the (010) ordered Cd0.25Zn0.75S0.75Te0.25 surface (Cm) (4.0-Å-thick slab) was studied in r2SCAN, where its ionization energy equals 6.3 eV.
A 2D form of TaWS4 (Pmmn) (3 ML) was studied in MS-PBEl, where its computed band gap equals 0.0 eV.
TaW7As8 (Cm) was studied in PBEsol, where its density of states within about 0.4 eV of the Fermi level equals 0.495 states/eV per atom and its energy of mixing from WAs and TaAs in the Pnma structure equals -2.737 meV/atom.
Within HISS, C substituting for N (next to 2 Nb, 1 Ti and 3 W) in TiNbW2N4 (Amm2) (1 in 12) is found to have a density of states within about 0.4 eV of the Fermi level of 0.124 states/eV per atom.
Within HSE06, ordered SnSe0.5S0.5Te (Pm) is found to have a computed band gap of 0.0 eV.
CsRbLiSb (P21/m) was studied in vdW-DF-C09 (remark: doubtful), where its hole mass (harmonic mean over directions) equals 2.049 m_e.
Pt3In2 (P63/mmc) was studied in optB88-vdW (remark: doubtful), where its density of states within about 0.4 eV of the Fermi level equals 0.224 states/eV per atom.
Within r2SCAN, a Pb substitutional on Ta in Ta2Co (I4/mcm) (doped with 25% lead) is found to have a density of states within about 0.4 eV of the Fermi level of 0.766 states/eV per atom.
Within r²SCAN+rVV10, Ag2Cr2SiS6 (C2/m) (remark: not the ground state) is found to have an electron effective mass of 0.52 electron masses.
the (100) La2ReO5 surface (I4/m) (8.9-Å-thick slab) was studied in optPBE-vdW, where its ionization energy equals 3.2 eV.
Within r2SCAN, a neutral vacant Se site (site 2 of 3) in ordered HfSe1.5Te0.5 (C2/m) (24-atom supercell) is found to have a density of states within about 0.4 eV of the Fermi level of 0.298 states/eV per atom.
Within r2SCAN, Y2InN (R-3m) is found to have a density of states within about 0.4 eV of the Fermi level of 0.482 states/eV per atom.
the (110) ScCoCuIn surface (F-43m) (4.4-Å-thick slab) was studied in r2SCAN, where its density of states within about 0.2 eV of the Fermi level equals 0.671 states/eV per atom, its spin polarisation near the Fermi level equals -12.64 % and its largest spin moment on one atom equals 0.319 μB.
ordered MoIn0.5Ga0.5O4 (Imm2) was studied in PBEsol, where its computed band gap equals 0.0 eV.
Within PET-OMat-S (machine-learned potential), W3GaAl3Ge2 (C2) is found to have a shear modulus (Hill average) of 90.08 GPa, a Young's modulus (Hill average) of 228.4 GPa, a Poisson's ratio (Hill average) of 0.268, a longitudinal speed of sound in a polycrystal of 5.273 km/s, a transverse speed of sound in a polycrystal of 2.970 km/s and an elastic Debye temperature of 396.2 K.
A neutral B interstitial defect in ScPt6Al (P4/mmm) (32-atom supercell) was studied in HSE06, where its density of states within about 0.4 eV of the Fermi level equals 0.384 states/eV per atom.
Within OFR2, Y6SbP2S3 (P-1) is found to have a density of states within about 0.4 eV of the Fermi level of 0.324 states/eV per atom.
Within HSE06, a neutral Nb antisite on the W site in NbW2Mo8 (C2/m) (33-atom supercell, elemental reference states) (remark: doubtful: it includes the strain energy of another functional's geometry) is found to have a formation energy of -0.4 eV.
the (110) Zr5NO2 surface (C2/c) (9.8-Å-thick slab) was studied in PBEsol, where its surface energy equals 1.8 J/m².
Within HSE06, a C substitutional on N (site 7 of 7) in Ga4Al3N7 (R3m) (doped with 14.3% carbon) is found to have a computed gap between filled and empty levels of 0.000 eV.
PdCu2Zn3 (P4/mmm) was studied in r2SCAN, where its density of states within about 0.4 eV of the Fermi level equals 0.287 states/eV per atom.
A S substitutional on P (next to 3 P) in P2Se (P21/m) (substitution level 1/16) was studied in SevenNet-0+D3(BJ) (machine-learned potential), where its substitution energy equals 0.1 eV.
Fe4Co3Mn (Pmmm) was studied in r2SCAN, where its magnetic moment equals 2.5 μB per atom.
Neutral interstitial H in laurionite-type BaHOCl (32-atom supercell) was studied in MS-PBEl, where its net spin moment of the cell equals 1 μB and its largest spin moment on one atom equals 0.059 μB.